Computed values

crystal; theory; remark; formation energy E_f [eV/atom]
amorphous Sb23Si9Ge7Se34.2S26.8; r2SCAN+D3; a learned potential made the glass; -0.294
a-As20Ge12Si9Se39.5Te19.5; r2SCAN+D3; a learned potential made the glass; -0.104
a-As26Ge15Te59; r2SCAN+D3; a learned potential made the glass; 0.077
a-As28Sb20Se52; r2SCAN+D3; a learned potential made the glass; -0.079
amorphous 42.7Al2O3-28.2Ta2O5-17.1SiO2-12SrO (mol%); DFT (r2SCAN); a learned potential made the glass; -3.058
a-Si0.74Sc0.26O1.203N0.445; DFT (r2SCAN); a learned potential made the glass; -2.519
a-Si0.74Ta0.19Y0.07O1.052N0.672; DFT (r2SCAN); a learned potential made the glass; -2.142
a-Ge20S80; r2SCAN+D3; a learned potential made the glass; -0.139
a-As34Ge23Se23.6S19.4; r2SCAN+D3; a learned potential made the glass; -0.073
amorphous Sb21Ga6Te73; r2SCAN+D3; a learned potential made the glass; -0.024
a-Si0.68Sc0.26Ta0.06O1.222N0.452; DFT (r2SCAN); a learned potential made the glass; -2.531
amorphous 49SiO2-26SrO-25MgO (mol%); DFT (r2SCAN); a learned potential made the glass; -3.050